Si vacancy near the interface of SiO$_{2}$ on the polar faces of 4H-SiC (model 3), 4H-SiC (0001) (Si face) against SiO$_{2}$, interface 1, 0.6 Å deep on the 4H-SiC side, C_3O_1 site
functional: DFT-r2SCAN
remark: one site in one model; a metastable level in HSE06; the defect moves or rebonds away from this site; includes a wider rearrangement of the stack; the same calculation in HSE06 missed its lab check
thermodynamic transition level ε(0/-1) relative to the 4H-SiC valence band maximum: 1.82 eV

Si on C's site near the interface of Al2O3 on 4H-SiC(0001), 0.5 Å into the 4H-SiC from interface 2, the C face, (000-1), of 4H-SiC against Al2O3, at a site bonded to 1 O + 3 Si
functional: DFT-r2SCAN
remark: one site in one model; involves a charge that breaks a bond of the interface's own; the same calculation in HSE06 missed its lab check
thermodynamic transition level ε(0/-2) relative to the 4H-SiC valence band maximum: 1.08 eV